With r²SCAN+rVV10, we obtain for TaScBa<sub>2</sub>Se<sub>6</sub> (R-3m) a states at Fermi level with spin-orbit coupling of 0.02 per eV per atom. Calculations on GdSF (P4/nmm) with r2SCAN yield a mean Bader basin volume (Gd) of 14.8 Å³, a mean Bader basin volume (S) of 24.1 Å³ and a mean Bader basin volume (F) of 11.5 Å³. With r2SCAN, we obtain for InRh<sub>4</sub>Y<sub>5</sub> (P4/mmm) an electrons per atom (filled shells, Y 4d) of 2.0, a band centre from the Fermi level (filled shells, Y 4d) of -2.43 eV, an electrons per atom (filled shells, Rh 4d) of 8.4, a band centre from the Fermi level (filled shells, Rh 4d) of -2.49 eV, an electrons per atom (filled shells, In 5s) of 1.2 and a band centre from the Fermi level (filled shells, In 5s) of -5.68 eV. Calculations on Nb<sub>2</sub>MnTe<sub>6</sub> (C2/m) with HSE06 yield a calculated band gap of 0.00 eV.